Simulation summary

1. CdVO3 [Pnma], (100) surface, 21.4 Å film: HSE06 net spin moment 0.20 Bohr magnetons per atom
2. B2 CoGa, Ca incorporated on the Ga sublattice, Ca doping level: 25%: PBEsol average DOS within approximately ±0.4 eV of the Fermi level 0.630 states/eV per atom